Calculated properties

Formula & Case & Method & Remark & Result \\
\hline
gaseous Pd(NH2)(hfac) & name: amido(hexafluoroacetylacetonato)palladium & binary-encounter-Bethe (BEB) theory on G0W0 levels//ωB97X-D3(BJ) & not checked against measurements & peak total electron-impact ionization cross section 26.8 Å²; electron energy at the peak of the ionization cross section 100 eV \\
gaseous InCl2(OH2) & name: aquadichloroindium & binary-encounter-Bethe (BEB) theory on G0W0 levels//ωB97X-D3(BJ) & this method missed its lab check & peak total electron-impact ionization cross section 13.8 Å² \\
gaseous TaI5 & name: tantalum pentaiodide & binary-encounter-Bethe (BEB) theory on G0W0 levels//ωB97X-D3(BJ) & not checked against measurements & peak total electron-impact ionization cross section 33.6 Å²; electron energy at the peak of the ionization cross section 52 eV \\
gaseous SiMe3(NHtBu) & name: (tert-butylamino)trimethylsilane & binary-encounter-Bethe (BEB) theory on G0W0 levels//ωB97X-D3(BJ) & this method missed its lab check & peak total electron-impact ionization cross section 27.6 Å² \\